When SiH4* dissociation to SiH3* and H* on the Mo(110) surface at a Cp precoverage of 2.3 nm⁻² (A = 1.75 nm²) is calculated with harmonic transition-state theory on RPBE//rev-vdW-DF2, the 300 °C reverse rate constant per site at unit coverages, log10(k/s⁻¹) is 9.0 and the log10 of the probability of reaction per impinging gas molecule at 300 °C, provided the layer does not block it is 0.0.
When the reaction Rh(C2H4)(Cp)* → Rh(C2H4)* + (Cp)* on Rh(100) is calculated with harmonic transition-state theory on r2SCAN+rVV10//rev-vdW-DF2 (remark: the same calculation in rev-vdW-DF2 missed its lab check on barriers; the barrier may be far too high, as the path may not begin at the reactant's lowest pose), the 300 °C reverse rate constant per site at unit coverages, log10(k/s⁻¹) is 3.7.
We ran harmonic transition-state theory on rev-vdW-DF2 on the reaction SiH3CH3* → CH3* + SiH3* on Ni/Si-terminated NiSi(111) precovered with 1.3 iPr-amd per nm² (1.54 nm² cell, iPr-amd: N,N'-diisopropylacetamidinate) (remark: this method missed its lab check on clean surfaces' barriers; only an estimate, as no saddle converged) and found that its 300 °C reverse rate constant per site at unit coverages, log10(k/s⁻¹) is -6.6 and its log10 of the probability of reaction per impinging gas molecule at 300 °C, provided the layer does not block it is -11.5.
We ran harmonic transition-state theory on optB88-vdW//rev-vdW-DF2 on the reaction Ir(EtCp)(cod)* + O* → Ir(cod)* + cyclo[C(CH2CH3)(O)CHCHCHCH]* on Ir(211) (cod: 1,5-cyclooctadiene) (remark: the same calculation in rev-vdW-DF2 missed its lab check on barriers; the saddle is only one stage's, and another may be higher; the barrier may be far too high, as the path may not begin at the reactant's lowest pose; DFT didn't follow the whole path) and found that its 300 °C reverse rate constant per site at unit coverages, log10(k/s⁻¹) is -11.1.
When HCOOH(ads) → HCOO(ads) + H(ads) on Ru(10-15) at a CO precoverage of 8.9 nm⁻² (A = 1.35 nm²) is calculated with harmonic transition-state theory on RPBE//rev-vdW-DF2 (remark: the search may have missed a lower arrangement of the layer), the 300 °C reverse rate constant per site at unit coverages, log10(k/s⁻¹) is 4.3.